First-principles data

a bilayer of α-In2Se3 (fourfold side up) on α-In2Se3 (fourfold side down) in AbBcA BaCcB stacking, sites lettered from the bottom, anions in capitals by LDA (remark: not checked against measurements; a layer's own planes slip at some shifts, so it may keep its form only by symmetry) → interlayer distance between facing atomic planes 2.793 Å, potential step (top vacuum minus bottom vacuum) 40.7 mV, interlayer shear frequency ω_S in the rigid-layer model 13.8 1/cm, interlayer breathing mode frequency in the rigid-layer approximation 23.4 1/cm, atom-averaged electrostatic potential of the upper layer minus that of the lower layer 41.4 mV